Calculated properties

| Formula | System | Method | Remark | Result |
|---|---|---|---|---|
| amorphous InGaZnO_x (In/Ga/Zn molar ratio 1/3/6) | O atom (bonded to 1 In and 2 Zn; 3.17 Å from the defect) at interstitial H (charge -1; as a hydroxyl; nearest metals Zn at 2.6 Å, Zn at 2.7 Å, Zn at 2.9 Å, Ga at 3.0 Å and In at 3.2 Å) | LAK on r2SCAN geometries | such values missed their lab check; a learned potential made the glass; it may ionize in a larger cell; metals trap two of the electrons, and in HSE06 such forms are almost never as stable as charge +1 | oxygen-17 quadrupolar coupling C_Q 4.26 MHz |
| barium-doped ZrO$_2$ in the polar Pca2_1 phase, Ba on 6.25% of cation sites with compensating V_O on 3.12% of O sites | film orientation (001), +2% biaxial strain, single quasi-random Zr$_{30}$Ba$_2$O$_{62}$ supercell, lowest unconstrained path located for switching 32 formula units | HSE06 on r2SCAN+rVV10 geometries | - | calculated VBM–CBM gap (at the transition state) 5.18 eV |